Relaxed structures from a DFT study of an O vacancy holding one H in amorphous In-Ga-Sn oxide (In:Ga:Sn = 4:1:1)

They can include metastable forms and reference structures, such as a clean host or a free molecule. Learned potentials proposed many of the starting structures, and made any amorphous part.

A periodic cell (Ga10HIn40O94Sn10, charge +1), relaxed in r2SCAN:
155
Lattice="12.7366 0 0 0 12.7366 0 0 0 12.7366" pbc="T T T"
In 1.136 8.222 0.007
O 11.729 8.373 0.195
O 12.534 0.289 0.343
O 2.994 5.073 0.526
O 10.168 11.396 0.541
O 12.372 3.189 0.723
In 3.39 0.924 0.832
O 9.642 1.619 0.817
In 0.639 5.115 0.769
In 10.296 3.693 0.926
O 11.18 5.741 0.899
O 6.634 12.307 0.9
O 4.5 2.687 0.956
In 0.988 11.418 0.952
Ga 10.884 0.284 1.213
In 7.486 8.212 1.211
O 2.126 9.622 1.329
O 8.209 4.428 1.547
O 5.681 7.103 1.522
In 6.513 2.839 1.729
O 9.498 8.3 1.741
O 4.698 10.12 1.687
O 0.783 7.031 1.905
In 11.397 7.414 2.21
O 12.263 10.693 2.207
In 10.173 10.179 2.325
In 3.23 3.915 2.42
O 2.179 1.55 2.501
O 4.636 0.283 2.597
Sn 6.005 11.424 2.564
In 0.205 2.303 2.676
O 1.103 4.284 2.669
O 7.273 9.743 2.663
O 5.371 4.402 2.778
O 11.624 0.755 2.881
O 10.673 3.696 3.024
Ga 3.328 9.947 2.974
O 3.284 5.982 3.254
O 2.284 11.51 3.257
In 8.945 4.937 3.405
Sn 5.279 6.289 3.375
Ga 1.795 7.002 3.467
O 6.787 2.507 3.727
O 9.733 11.566 3.703
O 10.515 6.28 3.845
O 7.297 6.722 3.907
O 2.189 8.757 3.929
O 11.508 8.823 3.885
In 0.541 10.06 3.881
Sn 3.195 0.495 3.958
O 7.114 12.078 4.07
In 12.051 4.731 4.241
O 4.809 10.463 4.195
O 3.725 2.838 4.295
In 6.756 8.841 4.431
O 4.897 7.857 4.586
Ga 5.47 3.492 4.726
O 0.514 6.449 4.736
In 11.227 12.561 4.737
O 0.345 2.92 4.813
In 6.843 1.03 5.143
O 8.25 4.52 5.29
O 0.191 11.493 5.295
O 5.478 5.264 5.354
In 10.453 7.744 5.366
O 8.712 8.914 5.391
In 8.567 11.127 5.38
O 2.042 0.931 5.505
O 4.675 0.138 5.609
Ga 7.274 6.019 5.73
O 10.467 1.412 5.809
In 2.238 3.109 5.791
O 11.258 4.433 6.183
O 6.725 10.122 6.173
Sn 4.836 10.868 6.205
O 5.855 2.459 6.296
O 2.372 5.224 6.351
O 2.795 10.791 6.356
O 10.405 11.263 6.35
In 4.292 7.251 6.485
O 7.913 0.088 6.65
In 12.048 2.502 6.702
O 9.174 6.471 6.67
Ga 9.513 4.435 6.757
Sn 0.831 6.499 6.755
Sn 1.394 12.203 6.752
O 2.242 7.899 6.922
O 6.508 7.165 6.98
O 11.778 7.328 7.06
Ga 9.371 1.228 7.292
O 8.534 2.897 7.264
Sn 4.655 1.101 7.499
O 3.549 2.778 7.505
H 4.848 5.094 7.45
In 7.849 8.749 7.483
O 4.465 9.165 7.47
O 12.691 0.539 7.603
O 1.024 3.208 7.685
Ga 2.445 9.538 7.747
In 11.272 10.433 7.949
O 9.915 8.876 8.04
O 0.722 10.525 7.998
O 5.352 11.778 8.001
O 4.467 5.754 8.067
O 2.83 0.222 8.164
O 10.862 2.292 8.443
In 2.652 4.614 8.396
Sn 10.198 6.908 8.488
O 9.926 4.906 8.622
O 9.422 0.017 8.72
In 7.048 3.265 8.68
O 1.09 5.995 8.739
O 6.097 1.411 8.874
In 7.345 12.284 8.854
In 1.856 1.843 9.022
O 8.248 7.206 9.239
O 7.264 9.988 9.19
In 6.345 6.033 9.277
In 11.366 0.479 9.448
In 5.018 9.848 9.44
O 2.851 10.013 9.511
O 11.604 11.135 9.921
Sn 10.37 3.488 10.041
O 2.851 3.46 10.053
O 11.326 6.76 10.147
In 1.189 11.208 10.101
O 8.467 2.759 10.16
O 5.828 7.877 10.234
O 0.725 0.578 10.253
Ga 0.099 5.671 10.263
O 12.337 3.909 10.52
Sn 7.76 8.547 10.725
O 7.673 12.416 10.962
O 10.832 1.706 11.102
O 9.711 8.805 11.098
O 5.114 10.893 11.239
O 5.446 5.126 11.572
O 9.679 4.603 11.713
In 8.546 1.383 11.771
O 0.883 6.285 11.796
O 0.589 10.208 11.825
In 11.119 10.16 11.831
In 0.195 1.961 11.865
In 3.741 3.62 11.9
In 10.312 6.912 12.053
O 3.218 8.15 12.055
Ga 6.704 11.363 12.107
In 7.57 4.769 12.182
O 8.039 6.903 12.204
O 2.223 2.206 12.341
O 7.245 9.591 12.361
O 7.069 2.74 12.501
In 4.392 6.612 12.65
In 3.719 10.12 12.594
O 2.726 11.986 12.613

A periodic cell (Ga10HIn40O94Sn10, charge +1), relaxed in HSE06:
155
Lattice="12.7366 0 0 0 12.7366 0 0 0 12.7366" pbc="T T T"
In 4.361 6.582 0.006
In 1.121 8.217 0.017
O 11.717 8.38 0.197
O 12.547 0.294 0.355
O 2.945 5.047 0.543
O 10.199 11.395 0.538
O 12.38 3.191 0.716
In 3.353 0.93 0.843
O 9.661 1.627 0.779
In 0.621 5.117 0.781
In 10.304 3.7 0.91
O 11.165 5.753 0.884
In 0.969 11.399 0.93
O 6.605 12.259 0.905
O 4.467 2.679 0.98
Ga 10.892 0.294 1.206
In 7.491 8.225 1.2
O 2.092 9.618 1.322
O 8.226 4.433 1.565
O 5.692 7.111 1.556
In 6.481 2.877 1.722
O 4.661 10.103 1.709
O 9.489 8.331 1.772
O 0.758 7.023 1.912
In 11.376 7.412 2.204
O 12.27 10.707 2.221
In 10.203 10.194 2.32
In 3.218 3.941 2.441
O 2.144 1.517 2.508
O 4.603 0.253 2.602
Sn 5.973 11.4 2.565
In 0.189 2.308 2.688
O 1.096 4.276 2.674
O 7.221 9.719 2.66
O 5.355 4.422 2.771
O 11.602 0.767 2.884
O 10.717 3.709 3.005
Ga 3.308 9.945 2.995
O 3.294 6.02 3.232
O 2.268 11.49 3.289
In 8.987 4.907 3.409
Sn 5.289 6.294 3.4
Ga 1.782 7.004 3.465
O 6.757 2.496 3.698
O 9.743 11.546 3.717
O 10.529 6.272 3.845
Sn 3.169 0.47 3.948
O 7.293 6.738 3.93
O 2.163 8.758 3.925
O 11.516 8.809 3.884
In 0.527 10.067 3.89
O 7.104 12.05 4.05
O 4.792 10.453 4.213
O 3.704 2.859 4.286
In 12.071 4.726 4.264
In 6.765 8.841 4.437
O 4.917 7.843 4.629
Ga 5.456 3.478 4.715
O 0.529 6.439 4.748
In 11.219 12.567 4.745
O 0.35 2.915 4.829
In 6.821 1.006 5.093
O 8.286 4.527 5.281
O 5.507 5.245 5.344
O 0.18 11.494 5.303
In 10.454 7.737 5.356
O 8.718 8.915 5.406
In 8.563 11.132 5.377
O 2.043 0.917 5.498
O 4.662 0.131 5.598
Ga 7.288 6.009 5.716
O 10.485 1.422 5.816
In 2.236 3.081 5.803
O 5.857 2.425 6.25
O 11.271 4.413 6.189
O 6.724 10.116 6.169
Sn 4.84 10.882 6.208
O 2.319 5.182 6.362
O 2.799 10.806 6.383
O 10.384 11.283 6.361
In 4.315 7.3 6.519
O 7.915 0.109 6.605
In 12.063 2.493 6.726
O 9.197 6.466 6.668
Ga 9.532 4.439 6.767
Sn 0.849 6.501 6.761
Sn 1.391 12.212 6.754
O 2.259 7.896 6.945
O 6.546 7.147 7.01
O 11.791 7.299 7.042
Ga 9.353 1.246 7.267
O 8.532 2.923 7.282
H 4.82 5.097 7.375
Sn 4.67 1.121 7.468
O 3.586 2.801 7.474
In 7.884 8.773 7.483
O 4.475 9.192 7.481
O 12.653 0.493 7.587
O 1.055 3.133 7.722
Ga 2.442 9.549 7.754
In 11.278 10.454 7.933
O 4.459 5.749 8.006
O 9.957 8.876 8.015
O 0.717 10.521 7.998
O 5.371 11.805 7.984
O 2.845 0.255 8.136
O 10.866 2.308 8.445
In 2.656 4.595 8.386
Sn 10.227 6.912 8.47
O 9.943 4.918 8.631
O 9.391 0.061 8.713
In 7.071 3.278 8.715
O 1.099 5.973 8.739
O 6.102 1.439 8.845
In 7.339 12.313 8.853
In 1.922 1.834 9.086
In 6.417 6.082 9.12
O 8.296 7.236 9.219
O 7.278 9.999 9.184
In 11.357 0.492 9.428
In 5.026 9.841 9.444
O 2.847 10.028 9.509
O 11.582 11.151 9.904
O 2.932 3.458 10.039
Sn 10.381 3.494 10.044
O 11.332 6.775 10.137
In 1.16 11.196 10.085
O 0.732 0.564 10.237
O 8.486 2.754 10.168
O 5.872 7.868 10.151
Ga 0.104 5.686 10.266
O 12.327 3.936 10.529
Sn 7.766 8.543 10.71
O 7.633 12.444 10.968
O 10.864 1.713 11.083
O 9.707 8.808 11.101
O 5.099 10.851 11.249
O 9.662 4.598 11.714
O 5.424 5.095 11.726
In 8.522 1.401 11.774
O 0.863 6.294 11.813
O 0.567 10.205 11.805
In 11.109 10.157 11.815
In 0.191 1.948 11.867
In 3.739 3.621 11.923
In 10.317 6.915 12.034
O 3.226 8.127 12.109
Ga 6.689 11.352 12.099
In 7.558 4.796 12.209
O 8.051 6.914 12.202
O 2.233 2.173 12.279
O 7.245 9.581 12.337
O 7.076 2.761 12.52
In 3.705 10.105 12.616
O 2.729 11.971 12.656

A periodic cell (Ga10HIn40O94Sn10, charge +1), relaxed in r2SCAN:
155
Lattice="12.7366 0 0 0 12.7366 0 0 0 12.7366" pbc="T T T"
O 11.689 8.375 0.18
O 12.492 0.249 0.284
O 10.136 11.383 0.513
O 2.78 4.881 0.559
In 4.023 6.572 0.595
O 12.376 3.152 0.721
In 3.391 0.852 0.806
O 9.603 1.607 0.797
In 0.559 5.104 0.793
O 4.48 2.635 0.891
In 10.298 3.658 0.921
O 11.149 5.731 0.915
In 0.954 11.391 0.905
O 6.564 12.282 0.857
Ga 10.857 0.271 1.182
In 7.495 8.221 1.191
O 2.084 9.613 1.319
O 8.222 4.421 1.562
O 5.741 7.139 1.629
In 6.465 2.902 1.713
O 4.665 10.1 1.672
O 9.481 8.304 1.778
O 0.745 7.042 1.888
In 11.372 7.425 2.204
O 12.241 10.679 2.182
In 10.154 10.188 2.307
In 3.17 3.797 2.432
O 2.203 1.609 2.49
Sn 5.981 11.405 2.538
O 4.607 0.268 2.583
O 5.255 4.445 2.637
In 0.175 2.302 2.697
O 1.075 4.302 2.714
O 7.252 9.743 2.656
O 11.623 0.728 2.847
O 3.343 6.235 2.842
O 10.718 3.675 3.01
Ga 3.301 9.959 2.961
O 2.262 11.531 3.231
In 9.005 4.924 3.404
Sn 5.331 6.261 3.441
Ga 1.791 7.049 3.428
O 6.686 2.526 3.717
O 9.727 11.579 3.678
O 10.558 6.273 3.851
O 7.343 6.73 3.918
O 2.171 8.788 3.926
O 11.516 8.821 3.891
In 0.52 10.078 3.869
Sn 3.181 0.487 3.96
O 7.107 12.091 4.016
In 12.091 4.734 4.245
O 4.798 10.441 4.182
O 3.711 2.877 4.337
In 6.72 8.837 4.425
O 0.615 6.404 4.737
O 4.883 7.805 4.659
In 11.215 12.567 4.731
O 0.351 2.895 4.808
Ga 5.448 3.463 4.816
In 6.803 1.013 5.113
O 8.26 4.474 5.258
O 5.525 5.244 5.297
In 8.547 11.133 5.338
O 0.179 11.497 5.292
In 10.468 7.756 5.371
O 8.709 8.918 5.36
O 2.04 0.935 5.507
O 4.657 0.137 5.583
Ga 7.361 6.022 5.704
O 10.429 1.424 5.772
In 2.225 3.117 5.839
O 11.25 4.393 6.151
O 6.723 10.132 6.15
Sn 4.823 10.855 6.199
O 5.852 2.422 6.333
O 2.521 5.255 6.332
O 10.371 11.29 6.338
O 2.788 10.809 6.361
O 7.887 0.082 6.614
O 9.193 6.437 6.616
In 4.263 7.173 6.555
In 12.036 2.474 6.683
Ga 9.519 4.394 6.735
Sn 0.904 6.455 6.771
Sn 1.383 12.214 6.759
O 6.572 7.172 6.94
O 2.2 7.946 6.877
O 11.814 7.219 7.02
Ga 9.34 1.211 7.257
O 8.515 2.883 7.256
O 12.608 0.494 7.547
Sn 4.64 1.066 7.524
In 7.915 8.795 7.451
O 4.466 9.177 7.455
O 3.55 2.76 7.555
O 1.01 3.223 7.627
Ga 2.449 9.538 7.748
O 10.012 8.85 7.912
In 11.298 10.472 7.911
O 0.733 10.546 8.008
O 5.341 11.807 7.968
O 2.783 0.245 8.186
O 10.845 2.287 8.423
In 2.968 4.72 8.384
O 4.378 6.179 8.358
Sn 10.257 6.883 8.438
In 7.014 3.268 8.645
O 9.924 4.892 8.592
O 9.378 0.034 8.71
O 1.181 5.908 8.716
In 7.316 12.276 8.842
O 6.079 1.416 8.901
In 6.407 6.093 8.879
In 1.852 1.939 9.015
O 8.319 7.231 9.149
O 7.278 9.981 9.162
In 11.337 0.479 9.424
In 5.022 9.695 9.448
O 2.85 9.979 9.528
O 11.58 11.148 9.898
O 2.835 3.543 10.047
Sn 10.368 3.484 10.013
O 11.385 6.7 10.092
In 1.212 11.243 10.091
O 0.698 0.608 10.189
O 8.437 2.819 10.158
Ga 0.173 5.603 10.217
O 5.925 7.802 10.188
O 12.357 3.853 10.498
Sn 7.794 8.501 10.69
O 9.753 8.759 11.016
O 7.63 12.431 10.952
O 10.784 1.7 11.086
H 5.26 5.964 11.203
O 5.118 10.778 11.227
In 8.503 1.41 11.735
O 9.735 4.599 11.704
In 0.163 1.939 11.834
O 0.816 6.264 11.802
O 0.562 10.192 11.78
In 11.089 10.164 11.788
In 3.628 3.566 11.907
O 5.281 5.281 11.903
In 10.381 6.875 11.989
Ga 6.696 11.324 12.077
In 7.643 4.808 12.195
O 8.09 6.886 12.185
O 3.193 8.031 12.179
O 2.211 2.065 12.256
O 7.331 9.584 12.327
O 7.039 2.83 12.473
In 3.693 10.048 12.573
O 2.711 11.927 12.566
In 1.076 8.22 12.706

A periodic cell (Ga10HIn40O94Sn10, charge +1), relaxed in HSE06:
155
Lattice="12.7366 0 0 0 12.7366 0 0 0 12.7366" pbc="T T T"
O 11.686 8.384 0.179
O 12.514 0.265 0.308
O 10.172 11.386 0.508
O 2.779 4.889 0.558
In 4.039 6.566 0.601
O 12.384 3.157 0.714
In 3.364 0.867 0.816
O 9.623 1.614 0.762
In 0.552 5.109 0.796
O 4.465 2.632 0.879
In 10.315 3.662 0.913
O 11.142 5.744 0.902
In 0.935 11.378 0.89
O 6.544 12.225 0.863
Ga 10.871 0.284 1.177
In 7.5 8.233 1.192
O 2.048 9.615 1.317
O 8.244 4.423 1.58
O 5.751 7.144 1.631
In 6.437 2.942 1.705
O 4.629 10.08 1.704
O 9.479 8.338 1.793
O 0.723 7.035 1.895
In 11.354 7.425 2.201
O 12.244 10.7 2.202
In 10.18 10.205 2.299
In 3.166 3.813 2.432
O 2.196 1.602 2.501
Sn 5.954 11.379 2.543
O 4.582 0.241 2.582
O 5.236 4.481 2.583
In 0.174 2.307 2.701
O 1.079 4.297 2.702
O 7.204 9.715 2.664
O 3.347 6.265 2.839
O 11.605 0.749 2.852
O 10.751 3.691 2.995
Ga 3.284 9.958 2.995
O 2.249 11.516 3.261
In 9.038 4.9 3.411
Sn 5.332 6.269 3.438
Ga 1.78 7.047 3.424
O 6.647 2.523 3.691
O 9.734 11.556 3.695
O 10.564 6.269 3.849
O 7.332 6.743 3.925
O 2.141 8.787 3.925
O 11.523 8.804 3.893
In 0.504 10.08 3.879
Sn 3.166 0.462 3.953
O 7.101 12.062 3.996
O 4.782 10.435 4.207
O 3.696 2.92 4.328
In 12.104 4.735 4.26
In 6.724 8.829 4.442
O 0.628 6.391 4.747
O 4.895 7.789 4.683
In 11.207 12.566 4.734
O 0.356 2.903 4.809
Ga 5.433 3.45 4.821
In 6.778 0.988 5.059
O 8.286 4.486 5.252
O 5.546 5.228 5.264
In 8.547 11.131 5.343
O 0.172 11.501 5.294
In 10.464 7.746 5.365
O 8.712 8.915 5.383
O 2.037 0.932 5.489
O 4.639 0.135 5.559
Ga 7.356 6.014 5.688
O 10.452 1.422 5.781
In 2.222 3.11 5.839
O 11.253 4.377 6.148
O 6.722 10.126 6.151
Sn 4.83 10.871 6.207
O 5.86 2.386 6.294
O 2.486 5.239 6.349
O 10.362 11.293 6.348
O 2.795 10.823 6.382
O 7.895 0.103 6.558
O 9.21 6.432 6.623
In 4.28 7.211 6.58
In 12.044 2.472 6.692
Ga 9.53 4.402 6.746
Sn 0.915 6.466 6.779
Sn 1.385 12.225 6.75
O 6.592 7.16 6.944
O 2.215 7.946 6.902
O 11.82 7.207 7.012
Ga 9.32 1.224 7.23
O 8.517 2.905 7.271
O 12.607 0.479 7.542
Sn 4.657 1.091 7.494
O 3.575 2.779 7.516
In 7.92 8.793 7.459
O 4.475 9.201 7.479
O 1.027 3.174 7.635
Ga 2.447 9.553 7.752
O 10.019 8.845 7.923
In 11.3 10.463 7.897
O 5.371 11.862 7.926
O 0.726 10.547 8.001
O 2.803 0.272 8.148
O 4.393 6.157 8.331
O 10.853 2.294 8.423
In 2.972 4.711 8.373
Sn 10.26 6.882 8.431
O 9.943 4.896 8.604
O 9.343 0.07 8.699
In 7.048 3.275 8.688
O 1.182 5.893 8.715
In 7.302 12.303 8.846
O 6.084 1.445 8.882
In 6.417 6.082 8.871
In 1.882 1.923 9.026
O 8.327 7.233 9.147
O 7.258 9.963 9.169
In 11.329 0.482 9.398
In 5.007 9.638 9.486
O 2.837 9.986 9.527
O 11.557 11.155 9.877
O 2.905 3.513 10.023
Sn 10.387 3.479 10.015
O 11.381 6.713 10.085
In 1.179 11.229 10.072
O 0.71 0.592 10.176
O 8.468 2.802 10.17
Ga 0.168 5.618 10.217
O 5.938 7.772 10.189
O 12.354 3.874 10.501
Sn 7.799 8.489 10.683
O 9.746 8.76 11.026
O 7.594 12.448 10.96
O 10.821 1.694 11.065
H 5.278 5.967 11.219
O 5.099 10.731 11.244
In 8.489 1.418 11.74
O 9.74 4.584 11.708
In 0.16 1.927 11.829
O 0.801 6.272 11.81
O 0.542 10.198 11.765
In 11.082 10.161 11.772
In 3.605 3.572 11.912
O 5.283 5.289 11.918
In 10.393 6.883 11.98
Ga 6.681 11.304 12.07
O 2.203 2.066 12.238
In 7.671 4.823 12.229
O 8.108 6.886 12.19
O 3.188 8.034 12.22
O 7.33 9.567 12.31
O 7.055 2.857 12.49
In 3.675 10.049 12.611
O 2.714 11.925 12.617
In 1.068 8.216 12.72

A periodic cell (Ga10HIn40O94Sn10, charge +1), relaxed in r2SCAN:
155
Lattice="12.7366 0 0 0 12.7366 0 0 0 12.7366" pbc="T T T"
In 1.167 8.22 0.006
O 12.457 0.335 0.214
O 11.768 8.412 0.203
O 3.271 5.027 0.301
O 10.19 11.419 0.52
O 12.289 3.197 0.711
In 0.584 5.105 0.749
O 9.524 1.655 0.819
In 10.229 3.701 0.928
O 11.151 5.765 0.883
In 0.945 11.482 0.903
O 6.542 12.388 0.914
In 3.452 0.905 0.955
Ga 10.828 0.37 1.125
O 4.551 2.639 1.08
In 7.537 8.286 1.204
O 2.091 9.664 1.341
O 5.753 7.126 1.484
O 8.198 4.515 1.553
O 4.706 10.12 1.703
In 6.565 2.867 1.786
O 9.533 8.351 1.804
O 0.778 6.994 1.907
In 11.406 7.428 2.213
In 3.354 3.974 2.287
In 10.233 10.223 2.293
O 12.296 10.809 2.27
O 1.255 4.22 2.516
O 2.118 1.313 2.58
In 0.284 2.295 2.614
Sn 6.01 11.44 2.584
O 4.632 0.242 2.742
O 7.271 9.778 2.677
O 11.587 0.839 2.783
O 5.457 4.449 2.813
O 10.599 3.77 3.017
Ga 3.357 9.884 2.989
O 3.332 6.013 3.117
In 8.923 5.078 3.398
Sn 5.307 6.345 3.356
O 2.342 11.401 3.417
Ga 1.811 6.945 3.462
O 9.679 11.601 3.631
O 6.721 2.466 3.813
O 10.545 6.335 3.875
O 7.321 6.772 3.92
O 2.212 8.688 3.914
O 11.591 8.828 3.899
In 0.608 10.052 3.888
Sn 3.159 0.414 4.059
O 7.088 12.105 4.112
In 12.004 4.713 4.229
O 4.849 10.391 4.228
O 3.739 2.878 4.314
In 6.714 8.872 4.437
In 11.248 12.532 4.573
O 0.378 2.933 4.721
O 4.904 7.81 4.684
Ga 5.472 3.55 4.757
O 0.624 6.268 4.763
In 6.7 1.005 5.245
O 0.205 11.554 5.237
O 8.197 4.559 5.27
In 8.557 11.135 5.332
O 5.486 5.316 5.356
In 10.482 7.813 5.392
O 8.703 8.938 5.36
O 2.113 0.928 5.658
O 10.526 1.323 5.739
O 4.683 0.075 5.759
In 2.274 3.158 5.781
Ga 7.262 6.074 5.752
O 11.196 4.378 6.13
O 6.727 10.12 6.212
Sn 4.789 10.703 6.242
O 10.425 11.211 6.243
O 5.824 2.556 6.441
O 2.611 5.262 6.441
O 2.756 10.753 6.399
In 12.027 2.488 6.614
O 9.144 6.518 6.635
In 4.255 6.971 6.566
O 7.88 0.067 6.694
Ga 9.468 4.414 6.678
Sn 0.878 6.388 6.801
Sn 1.317 12.145 6.782
O 2.178 7.873 6.888
O 11.78 7.175 7.037
O 8.594 2.771 7.071
O 6.516 7.139 7.088
Ga 9.459 1.102 7.212
O 0.973 3.351 7.473
In 7.876 8.746 7.455
O 4.42 9.041 7.505
O 12.726 0.63 7.648
Sn 4.432 0.829 7.69
O 3.452 2.586 7.712
Ga 2.399 9.459 7.76
O 9.949 8.837 7.977
O 0.635 10.527 7.983
In 11.13 10.55 8.001
O 5.238 11.597 8.072
In 6.966 2.831 8.285
O 2.635 0.072 8.365
O 10.8 2.266 8.403
O 4.497 5.842 8.387
In 2.863 4.603 8.514
O 9.784 4.892 8.532
Sn 10.195 6.873 8.453
O 9.521 12.578 8.619
O 1.143 5.921 8.754
In 7.394 12.158 8.834
O 6.014 1.14 8.883
In 1.603 1.906 8.865
O 7.391 10.024 9.153
O 8.194 7.218 9.305
In 6.143 6.484 9.363
In 11.304 0.532 9.545
In 4.927 9.923 9.471
O 2.774 9.978 9.519
O 11.613 11.196 9.942
O 8.162 2.989 9.985
Sn 10.201 3.507 9.966
In 1.182 11.285 10.047
O 2.215 3.531 10.134
O 11.321 6.613 10.097
Ga 0.141 5.515 10.236
O 0.622 0.675 10.281
O 5.843 8.237 10.426
O 12.186 3.812 10.495
H 4.957 2.921 10.637
Sn 7.872 8.69 10.755
O 7.66 12.479 10.937
O 10.475 1.744 11.048
O 9.85 8.851 10.977
O 5.827 5.539 11.268
O 5.094 10.968 11.281
In 8.405 1.51 11.728
In 3.707 3.403 11.731
O 9.642 4.58 11.68
In 0.263 2.073 11.848
O 0.829 6.242 11.788
In 11.173 10.213 11.828
O 0.626 10.259 11.8
In 10.394 6.946 12.002
O 3.229 8.166 12.088
Ga 6.688 11.45 12.118
In 7.609 4.893 12.167
O 8.186 7.051 12.231
O 7.419 9.754 12.393
O 7.057 2.871 12.536
In 4.511 6.64 12.541
O 2.19 2.258 12.6
In 3.698 10.152 12.619
O 2.732 12.034 12.67

A periodic cell (Ga10HIn40O94Sn10, charge +1), relaxed in HSE06:
155
Lattice="12.7366 0 0 0 12.7366 0 0 0 12.7366" pbc="T T T"
In 1.155 8.236 0.029
O 12.465 0.365 0.171
O 11.76 8.44 0.201
O 3.35 5.03 0.257
O 10.238 11.438 0.512
O 12.268 3.209 0.717
In 0.519 5.12 0.73
O 9.506 1.676 0.786
In 10.206 3.712 0.933
O 11.128 5.787 0.855
In 0.907 11.503 0.879
O 6.475 12.334 0.941
In 3.439 0.92 0.974
Ga 10.835 0.425 1.057
O 4.559 2.62 1.113
In 7.556 8.305 1.184
O 2.019 9.695 1.344
O 5.795 7.114 1.511
O 8.202 4.534 1.589
O 4.646 10.088 1.748
In 6.571 2.889 1.784
O 9.533 8.405 1.832
O 0.748 6.98 1.908
In 3.397 4.028 2.232
In 11.373 7.422 2.198
In 10.287 10.253 2.272
O 12.309 10.908 2.336
O 1.32 4.216 2.428
O 2.075 1.217 2.575
In 0.33 2.329 2.58
Sn 5.967 11.397 2.6
O 11.589 0.912 2.714
O 7.209 9.738 2.68
O 4.603 0.203 2.77
O 5.466 4.454 2.817
O 10.579 3.794 3.02
O 3.359 6.036 3.097
Ga 3.342 9.868 3.055
Sn 5.336 6.332 3.386
Ga 1.802 6.908 3.444
In 8.903 5.046 3.457
O 2.328 11.355 3.536
O 9.765 11.547 3.701
O 6.732 2.47 3.808
O 10.527 6.325 3.865
O 2.184 8.654 3.901
O 11.608 8.803 3.881
In 0.6 10.03 3.894
O 7.343 6.736 3.99
Sn 3.14 0.385 4.064
O 7.105 12.092 4.059
O 3.75 2.858 4.316
In 11.971 4.702 4.252
O 4.841 10.374 4.265
In 6.73 8.839 4.449
In 11.328 12.592 4.463
O 0.396 2.961 4.681
O 4.926 7.779 4.713
Ga 5.476 3.525 4.777
O 0.635 6.217 4.756
In 6.66 0.964 5.199
O 8.757 9.028 5.312
In 8.537 11.122 5.301
O 0.077 11.436 5.326
O 8.272 4.567 5.396
O 5.525 5.284 5.369
In 10.466 7.8 5.351
O 2.05 0.898 5.613
O 10.611 1.334 5.671
In 2.286 3.156 5.749
O 4.663 0.052 5.772
Ga 7.29 6.064 5.832
O 11.205 4.345 6.14
O 6.705 10.04 6.213
Sn 4.787 10.675 6.27
O 5.892 2.517 6.437
O 2.617 5.266 6.436
O 2.748 10.743 6.419
O 10.232 11.559 6.515
In 12.062 2.465 6.627
O 9.053 6.763 6.635
In 4.258 6.965 6.596
O 7.78 12.693 6.649
Ga 9.517 4.127 6.715
Sn 0.887 6.378 6.788
Sn 1.308 12.124 6.759
O 2.157 7.871 6.896
Ga 9.495 0.724 7.013
O 8.716 2.504 7.031
O 11.766 7.109 6.985
O 6.481 7.121 7.143
O 1.021 3.323 7.431
In 7.927 8.719 7.438
O 4.385 9.037 7.531
O 12.729 0.598 7.63
Sn 4.438 0.819 7.684
O 3.474 2.567 7.661
Ga 2.392 9.449 7.772
O 10.022 8.856 7.963
O 0.624 10.517 7.987
In 11.204 10.52 7.966
O 5.224 11.571 8.086
In 7.114 2.671 8.241
O 2.634 0.074 8.328
O 4.451 5.877 8.429
Sn 10.175 6.855 8.388
O 11.027 2.424 8.49
In 2.869 4.582 8.488
O 9.699 4.882 8.46
O 1.131 5.889 8.731
O 9.361 0.122 8.755
In 1.611 1.887 8.833
O 6 1.115 8.885
In 7.371 12.142 8.879
O 7.467 10.028 9.129
In 6.135 6.514 9.349
O 8.216 7.239 9.304
In 11.266 0.603 9.522
In 4.875 9.927 9.493
O 2.731 10.001 9.525
O 11.563 11.264 9.896
O 8.194 3.023 9.962
Sn 10.238 3.555 9.976
O 11.274 6.586 10.047
In 1.141 11.321 10.031
O 2.248 3.486 10.09
Ga 0.141 5.567 10.234
O 0.615 0.7 10.259
O 5.864 8.277 10.382
O 12.194 3.897 10.611
H 4.994 2.894 10.704
Sn 7.886 8.712 10.726
O 9.857 8.871 10.977
O 7.603 12.512 10.979
O 10.485 1.796 11.06
O 5.873 5.611 11.267
O 5.064 10.941 11.307
In 8.404 1.557 11.672
In 3.702 3.391 11.713
O 9.629 4.601 11.678
In 0.271 2.112 11.829
O 0.818 6.287 11.796
In 11.161 10.241 11.784
O 0.586 10.299 11.773
In 10.397 6.973 11.968
Ga 6.659 11.446 12.132
In 7.617 4.928 12.179
O 8.214 7.08 12.232
O 3.238 8.178 12.152
O 7.422 9.757 12.369
O 7.086 2.912 12.547
O 2.188 2.275 12.604
In 4.544 6.661 12.559
In 3.669 10.166 12.665
O 2.726 12.043 12.719
